Computed values

We ran HSE06 on r2SCAN geometries on a Zn atom (bonded to 4 O; 3.40 Å from the defect) at interstitial H (charge -1; as H on metal; nearest metals Zn at 1.6 Å, Zn at 1.7 Å, In at 3.3 Å, Zn at 3.4 Å and Zn at 3.4 Å) in low-density amorphous structure of InGaZnO4 at 5.24 grams per cubic centimetre (remark: such values missed their lab check; a learned potential made the glass; usually not the lowest form at this charge) and found that its QCC C_Q for Zn-67 is -17.0 MHz.